Simulation summary

At the LAK on r2SCAN geometries level, an O atom (bonded to 1 In and 3 Zn; 2.74 Å from the defect) at an O vacancy with one H 3.3 Å away (charge -1; as H on metal; the missing O was bonded to 2 In and 2 Zn; the metals nearest to the vacant site are In at 1.6 Å, Zn at 1.8 Å, Zn at 2.0 Å, Zn at 2.3 Å and Zn at 3.6 Å) in amorphous In-Ga-Zn-O (In:Ga:Zn = 5:1:6) (remark: such values missed their lab check; a learned potential made the glass; it may ionize in a larger cell; metals trap two of the electrons, and in HSE06 such forms are almost never as stable as charge +1) shows a ¹⁷O quadrupolar coupling constant C_Q of -4.45 MHz.
According to LAK on r2SCAN geometries, an O atom (bonded to 1 Ga and 2 Zn at 1.81 to 1.95 Å) in amorphous Ga-Zn oxide (Ga:Zn = 1:1) (defect-free, quenched sample 5) (remark: such values missed their lab check; a learned potential made the glass) has a ¹⁷O quadrupolar coupling constant C_Q of 4.50 MHz.